La2SnTe (C2/c) (temperature: 300, mass of: La, mass: 60.0) was studied in Boltzmann equation in the hybrid HSE06, with La's mass set to 60, where its average phonon linewidth-to-frequency ratio at 300 K from the HSE06 Boltzmann transport equation with the mass of one element altered equals 0.65 %, its four-phonon scattering fraction for heat-carrying phonons at 300 K (BTE, HSE06, one element's mass changed) equals 7.6 % and its phonon mean free path at 50% cumulative lattice thermal conductivity at 300 K (BTE, HSE06, one element's mass changed) equals 52.8 nm. LaGdO2 (R-3m) (temperature: 300, mass of: O, mass: 48.0) was studied in Boltzmann equation in the hybrid HSE06, with O's mass set to 48, where its average phonon linewidth-to-frequency ratio at 300 K from the HSE06 Boltzmann transport equation with the mass of one element altered equals 0.65 %, its wave-like tunneling fraction of κ_L at 300 K from the HSE06 Boltzmann transport equation with one element's atomic mass altered equals 0.46 %, its four-phonon scattering fraction for heat-carrying phonons at 300 K (BTE, HSE06, one element's mass changed) equals 6.5 % and its phonon mean free path at 50% cumulative lattice thermal conductivity at 300 K (BTE, HSE06, one element's mass changed) equals 32.1 nm. Within Boltzmann equation in the hybrid HSE06, with Ga's mass set to 38, Sc2GaP (Cmcm) (temperature: 300, mass of: Ga, mass: 38.0) is found to have an average phonon linewidth-to-frequency ratio at 300 K from the HSE06 Boltzmann transport equation with the mass of one element altered of 0.70 %, a wave-like tunneling fraction of κ_L at 300 K from the HSE06 Boltzmann transport equation with one element's atomic mass altered of 2.00 %, a four-phonon scattering fraction for heat-carrying phonons at 300 K (BTE, HSE06, one element's mass changed) of 9.0 % and a phonon mean free path at 50% cumulative lattice thermal conductivity at 300 K (BTE, HSE06, one element's mass changed) of 22.8 nm. Hf2InN (P63/mmc) (temperature: 300, mass of: N, mass: 56.0) was studied in Boltzmann equation in the hybrid HSE06, with N's mass set to 56, where its average phonon linewidth-to-frequency ratio at 300 K from the HSE06 Boltzmann transport equation with the mass of one element altered equals 0.46 %, its wave-like tunneling fraction of κ_L at 300 K from the HSE06 Boltzmann transport equation with one element's atomic mass altered equals 0.59 %, its four-phonon scattering fraction for heat-carrying phonons at 300 K (BTE, HSE06, one element's mass changed) equals 8.6 % and its phonon mean free path at 50% cumulative lattice thermal conductivity at 300 K (BTE, HSE06, one element's mass changed) equals 33.1 nm. Within Boltzmann equation in the hybrid HSE06, with Te's mass set to 19, HfSbTe (Immm) (temperature: 300, mass of: Te, mass: 19.0) is found to have an average phonon linewidth-to-frequency ratio at 300 K from the HSE06 Boltzmann transport equation with the mass of one element altered of 0.53 %, a wave-like tunneling fraction of κ_L at 300 K from the HSE06 Boltzmann transport equation with one element's atomic mass altered of 0.45 %, a four-phonon scattering fraction for heat-carrying phonons at 300 K (BTE, HSE06, one element's mass changed) of 7.2 % and a phonon mean free path at 50% cumulative lattice thermal conductivity at 300 K (BTE, HSE06, one element's mass changed) of 69.7 nm. tetragonal CuCr2O4 (I4_1/amd) (temperature: 300, grain: 20, mass of: Cu, mass: 24.0) was studied in Boltzmann equation in the hybrid HSE06, with Cu's mass set to 24, where its average phonon linewidth-to-frequency ratio at 300 K from the HSE06 Boltzmann transport equation with the mass of one element altered equals 2.56 %, its wave-like tunneling fraction of κ_L at 300 K from the HSE06 Boltzmann transport equation with one element's atomic mass altered equals 5.94 %, its four-phonon scattering fraction for heat-carrying phonons at 300 K (BTE, HSE06, one element's mass changed) equals 6.5 % and its phonon mean free path at 50% cumulative lattice thermal conductivity at 300 K (BTE, HSE06, one element's mass changed) equals 51.2 nm. Within Boltzmann equation in the hybrid HSE06, with K's mass set to 1, KPt4O8 (C2/m) (temperature: 300, mass of: K, mass: 1.0) is found to have an average phonon linewidth-to-frequency ratio at 300 K from the HSE06 Boltzmann transport equation with the mass of one element altered of 1.07 %, a wave-like tunneling fraction of κ_L at 300 K from the HSE06 Boltzmann transport equation with one element's atomic mass altered of 0.39 %, a four-phonon scattering fraction for heat-carrying phonons at 300 K (BTE, HSE06, one element's mass changed) of 5.9 % and a phonon mean free path at 50% cumulative lattice thermal conductivity at 300 K (BTE, HSE06, one element's mass changed) of 183.7 nm. BaMg2Si2O7 (C2/c) (temperature: 300, mass of: Ba, mass: 24.3) was studied in Boltzmann equation in the hybrid HSE06, with Ba's mass set to 24.3, where its average phonon linewidth-to-frequency ratio at 300 K from the HSE06 Boltzmann transport equation with the mass of one element altered equals 3.33 %, its wave-like tunneling fraction of κ_L at 300 K from the HSE06 Boltzmann transport equation with one element's atomic mass altered equals 39.81 %, its four-phonon scattering fraction for heat-carrying phonons at 300 K (BTE, HSE06, one element's mass changed) equals 16.9 % and its phonon mean free path at 50% cumulative lattice thermal conductivity at 300 K (BTE, HSE06, one element's mass changed) equals 10.6 nm.